First-principles data

compound; case; functional; remark; result
a regular Si-O bond near the interface of amorphous La2O3 on amorphous SiO2; 2.7 Å into the amorphous SiO2 from interface 1, total charge 0, reaction: Si-O + H2 → Si-H + H-O; RPBE + transition-state theory with a kT/h prefactor; "one path at one site in one model; may include a change elsewhere in the stack; not checked against measurements"; "log10 of the ZPE-corrected forward rate constant in s⁻¹ at 125 °C -9.2; log10 of the ZPE-corrected forward rate constant in s⁻¹ at 400 °C 0.1; log10 of the ZPE-corrected reverse rate constant in s⁻¹ at 125 °C -7.0; log10 of the ZPE-corrected reverse rate constant in s⁻¹ at 400 °C 1.4"
O dangling bond (backed by two Hf) near the interface of amorphous HfO₂ on monolayer WS₂; 1.1 Å into the amorphous HfO2 from interface 2, total charge 0, reaction: O-H + H′2 → O-H′ + HH′; HISS + transition-state theory with a kT/h prefactor; "one path at one site in one model; not checked against measurements"; "log10 of the ZPE-corrected forward rate constant in s⁻¹ at 125 °C -24.3; log10 of the ZPE-corrected forward rate constant in s⁻¹ at 400 °C -8.8; log10 of the ZPE-corrected reverse rate constant in s⁻¹ at 125 °C -24.4; log10 of the ZPE-corrected reverse rate constant in s⁻¹ at 400 °C -8.9"
an O vacancy near the interface of Al2O3 on cation-terminated In0.5Ga0.5As(001); 5.8 Å into the amorphous Al2O3 from interface 1, the upper cation-terminated (001) face of In0.5Ga0.5As against Al2O3, total charge +2, reaction: H in the O vacancy + H on a nearby anion → the vacancy + H2; HSE06 + transition-state theory with a kT/h prefactor; "one path at one site in one model; not checked against measurements"; "log10 of the ZPE-corrected forward rate constant in s⁻¹ at 125 °C 7.6; log10 of the ZPE-corrected forward rate constant in s⁻¹ at 400 °C 10.0"
V_O near the a-Al₂O₃/a-InGaZn₄O₇ interface; 2.1 Å into the amorphous Al2O3 from interface 2, total charge +1, reaction: H in the O vacancy → the vacancy + H on a nearby anion; r²SCAN + transition-state theory with a kT/h prefactor; "one path at one site in one model; the reactants have a lower arrangement; not checked against measurements"; "log10 of the ZPE-corrected forward rate constant in s⁻¹ at 125 °C -1.5; log10 of the ZPE-corrected forward rate constant in s⁻¹ at 400 °C 4.6"
Si dangling bond backed by two O and one Si near the SiO₂/Si(110) interface; 1.4 Å into the amorphous SiO2 from interface 1, total charge 0, reaction: Si• + HF → Si-F + H; r²SCAN+rVV10 + transition-state theory with a kT/h prefactor; "one path at one site in one model; the released atom ends up bonded, not free; more than one step, with one saddle converged; not checked against measurements"; "log10 of the ZPE-corrected forward rate constant in s⁻¹ at 125 °C 10.9; log10 of the ZPE-corrected forward rate constant in s⁻¹ at 400 °C 11.9; log10 of the ZPE-corrected reverse rate constant in s⁻¹ at 125 °C -6.0; log10 of the ZPE-corrected reverse rate constant in s⁻¹ at 400 °C 2.0"
dangling bond on an N atom bonded to two Si, near the Si₃N₄–Si(001) interface; 1.6 Å into the amorphous Si3N4 from interface 1, total charge 0, reaction: N• + H2 → N-H + H; RPBE + transition-state theory with a kT/h prefactor; "one path at one site in one model; the bonds that change differ from those named; not checked against measurements"; "log10 of the ZPE-corrected forward rate constant in s⁻¹ at 125 °C -0.4; log10 of the ZPE-corrected forward rate constant in s⁻¹ at 400 °C 5.2; log10 of the ZPE-corrected reverse rate constant in s⁻¹ at 125 °C 6.8; log10 of the ZPE-corrected reverse rate constant in s⁻¹ at 400 °C 9.5"
an O vacancy near the interface of SiO2 on Si0.75Ge0.25(001) strained to Si; 0.1 Å into the amorphous SiO2 from interface 1, total charge 0, reaction: Si-Si + HF → Si-F + H-Si; HISS + transition-state theory with a kT/h prefactor; "one path at one site in one model; not checked against measurements"; "log10 of the ZPE-corrected forward rate constant in s⁻¹ at 125 °C -8.3; log10 of the ZPE-corrected forward rate constant in s⁻¹ at 400 °C 0.6; log10 of the ZPE-corrected reverse rate constant in s⁻¹ at 125 °C -27.8; log10 of the ZPE-corrected reverse rate constant in s⁻¹ at 400 °C -10.9"
Si DB with N_2O backbonding near the Si₄O₅N₂/Si(001) interface; 1.9 Å into the amorphous Si4O5N2 from interface 1, total charge 0, reaction: Si-H + H2O → Si-OH + H2; HSE06 + transition-state theory with a kT/h prefactor; "one path at one site in one model; not checked against measurements"; "log10 of the ZPE-corrected forward rate constant in s⁻¹ at 125 °C -9.4; log10 of the ZPE-corrected forward rate constant in s⁻¹ at 400 °C -0.1; log10 of the ZPE-corrected reverse rate constant in s⁻¹ at 125 °C -19.0; log10 of the ZPE-corrected reverse rate constant in s⁻¹ at 400 °C -5.8"
N-vacancy defect near the interface between SiO₂ and GaN(11̄00); 0.5 Å into the GaN from interface 1, total charge +1, reaction: the N vacancy + H2 → 2 H on its cations; HISS + transition-state theory with a kT/h prefactor; "one path at one site in one model; may include a change elsewhere in the stack; the reactants have a lower arrangement; the start differs between HSE06 and r2SCAN; not checked against measurements"; "log10 of the ZPE-corrected forward rate constant in s⁻¹ at 125 °C 8.0; log10 of the ZPE-corrected forward rate constant in s⁻¹ at 400 °C 10.2"
near-interface trivalent carbon defect (C in place of a top-layer Si, bound to three C) in model 4 of the polar-face SiO₂/4H-SiC stack; 0.9 Å into the 4H-SiC from interface 1, the Si face, (0001), of 4H-SiC against SiO2, total charge 0, reaction: C• + H2O → C-OH + H; RPBE + transition-state theory with a kT/h prefactor; "one path at one site in one model; not checked against measurements"; "log10 of the ZPE-corrected forward rate constant in s⁻¹ at 125 °C -12.3; log10 of the ZPE-corrected forward rate constant in s⁻¹ at 400 °C -1.8; log10 of the ZPE-corrected reverse rate constant in s⁻¹ at 125 °C 5.1; log10 of the ZPE-corrected reverse rate constant in s⁻¹ at 400 °C 8.5"
DB_As (back bonds to two Ga) near the interface between Al₂O₃ and (001)-oriented GaAs with As termination; 0.7 Å into the GaAs from interface 1, the upper As-terminated (001) face of GaAs against Al2O3, total charge 0, reaction: among the atoms of As• + H2O, a step that breaks O-H and forms As-H and Al-O; HISS + transition-state theory with a kT/h prefactor; "one path at one site in one model; a more direct path may be much lower; the reactants have a lower arrangement; not checked against measurements"; "log10 of the ZPE-corrected forward rate constant in s⁻¹ at 125 °C 9.4; log10 of the ZPE-corrected forward rate constant in s⁻¹ at 400 °C 11.0"
•N≡Si2Ga center near the Si₃N₄ interface with polar GaN surfaces; 1.4 Å into the amorphous Si3N4 from interface 1, the Ga face, (0001), of GaN against Si3N4, total charge 0, reaction: N• + H2 → N-H + H; RPBE + transition-state theory with a kT/h prefactor; "one path at one site in one model; not checked against measurements"; "log10 of the ZPE-corrected forward rate constant in s⁻¹ at 125 °C 6.4; log10 of the ZPE-corrected forward rate constant in s⁻¹ at 400 °C 9.3; log10 of the ZPE-corrected reverse rate constant in s⁻¹ at 125 °C 10.1; log10 of the ZPE-corrected reverse rate constant in s⁻¹ at 400 °C 11.5"
•Si≡Si2O dangling-bond center close to the interface in HfO₂/nitrided SiO₂/Si(001); 0.4 Å into the Si from interface 1, the upper (001) face of Si against SiO2, total charge 0, reaction: Si• + H2 → Si-H + H; RPBE + transition-state theory with a kT/h prefactor; "one path at one site in one model; the released atom ends up bonded, not free; the same calculation in HSE06 missed its lab check"; "log10 of the ZPE-corrected forward rate constant in s⁻¹ at 125 °C 2.7; log10 of the ZPE-corrected forward rate constant in s⁻¹ at 400 °C 7.1"
V_O near the a-HfO₂/a-SiO₂ interface; 2.0 Å into the amorphous HfO2 from interface 1, total charge +1, reaction: H in the O vacancy → the vacancy + H on a nearby anion; r²SCAN + transition-state theory with a kT/h prefactor; "one path at one site in one model; not checked against measurements"; "log10 of the ZPE-corrected forward rate constant in s⁻¹ at 125 °C -22.9; log10 of the ZPE-corrected forward rate constant in s⁻¹ at 400 °C -8.0"
a regular Al-O bond near the interface of amorphous Al2O3 on amorphous InGaZnO4; 0.3 Å into the amorphous InGaZnO4 from interface 1, total charge 0, reaction: among the atoms of Al-O + HF, a step that breaks In-O, In-O, In-O, In-O, In-O, O-Al and O-H and forms In-F, In-O, In-O, In-O, In-O, O-Al and O-H; RPBE + transition-state theory with a kT/h prefactor; "one path at one site in one model; a more direct path may be much lower; may include a change elsewhere in the stack; not checked against measurements"; "log10 of the ZPE-corrected forward rate constant in s⁻¹ at 125 °C -6.9; log10 of the ZPE-corrected forward rate constant in s⁻¹ at 400 °C 1.4; log10 of the ZPE-corrected reverse rate constant in s⁻¹ at 125 °C -4.2; log10 of the ZPE-corrected reverse rate constant in s⁻¹ at 400 °C 3.0"
V_O near the a-HfO₂/a-In₃GaZn₂O₈ interface; 2.8 Å into the amorphous In3GaZn2O8 from interface 2, total charge +1, reaction: H in the O vacancy → the vacancy + H on a nearby anion; HISS + transition-state theory with a kT/h prefactor; "one path at one site in one model; the reactants have a lower arrangement; not checked against measurements"; "log10 of the ZPE-corrected forward rate constant in s⁻¹ at 125 °C -4.6; log10 of the ZPE-corrected forward rate constant in s⁻¹ at 400 °C 2.8"